DFT results

Task: estimate the r2SCAN+rVV10 result for AgSbS2 (Cmc21).
Answer: density 5.22 g/cm³, energy above competing phases 52 meV/atom and cohesive energy 3.24 eV/atom
In the lab, AgSbS2 (miargyrite, C2/c) shows a density of 5.25 g/cm³.

Task: estimate the LDA result for Mg(SCN)₂ (C2/m).
Answer: formation energy -0.25 eV/atom

Q: What does r2SCAN give for LaAgO₂ (R3̄m)?
A: The hole mass in the heaviest direction is 4.85 mₑ, the holes' distance to the next band at their edge is 0.13 eV, the electrons' least distance to the next band, among the states near their edge is 1.93 eV and the holes' least distance to the next band, among the states near their edge is 0.00 eV.

Task: estimate the r2SCAN result for LiRh4AlGe2 (P4/mmm).
Answer: net magnetic moment 0.00 μB/atom

Q: What does r2SCAN give for TaH (Cccm)?
A: The density is 14.81 g/cm³, the energy above competing phases is -10 meV/atom, the cohesive energy is 5.36 eV/atom and the states at Fermi level is 0.21 per eV per atom.
In experiments on TaH (phase not stated), the density is 15.1 g/cm³ (298 K).

Task: estimate the r2SCAN+rVV10 result for ordered Mg₀.₅Hg₀.₅O (R3̄m).
Answer: density 8.12 g/cm³, energy above competing phases 1 meV/atom and cohesive energy 3.80 eV/atom

Task: estimate the r2SCAN+U result for Li2CrO3 (I4/mmm).
Answer: net magnetic moment 0.00 μB/atom

Q: What does r2SCAN give for Bi2WO6 (Aea2)?
A: The electronic permittivity is 5.67, the lowest optical vibration at Γ is -34 cm⁻¹ and the highest vibration at Γ, with the longitudinal shift is 990 cm⁻¹.

Task: estimate the HSE06 result for PbI₂ (Pnma).
Answer: calculated least direct gap 3.16 eV
Experiment gives PbI2 (P-3m1) a band gap of 2.52 eV (bulk crystal).

Q: What does r2SCAN give for MgNiAs (P4/nmm)?
A: The net magnetic moment is 0.00 μB/atom.

Task: estimate the HSE06 result for ThCl₄ (I4₁/a).
Answer: calculated least direct gap 5.39 eV

Q: What does r2SCAN give for PbBiO₂Br (Amm2)?
A: The density is 7.68 g/cm³ and the energy above competing phases is 59 meV/atom.

Task: estimate the r2SCAN result for InGa₁₁B₄O₂₄ (Pm).
Answer: density 5.79 g/cm³, energy above competing phases 36 meV/atom and cohesive energy 5.34 eV/atom

Task: estimate the r2SCAN+U result for ilmenite-type NiMnO3 (R-3).
Answer: holes' least distance to the next band, among the states near their edge 0.00 eV, hole mass in the lightest direction 1.62 mₑ, hole mass in the heaviest direction 2.10 mₑ, holes' distance to the next band at their edge 0.49 eV, distance from the electrons' edge to the other spin's 0.69 eV and distance from the holes' edge to the other spin's 0.08 eV

Q: What does r2SCAN give for ordered Mg₀.₇₅Hg₀.₂₅ (Pm3̄m)?
A: The net magnetic moment is 0.00 μB/atom.

Task: estimate the r2SCAN result for LiBeSb (P6₃mc).
Answer: electronic permittivity 11.72, lowest optical vibration at Γ 96 cm⁻¹, highest vibration at Γ, with the longitudinal shift 460 cm⁻¹ and polar coupling factor 1/ε∞ − 1/ε0 0.0262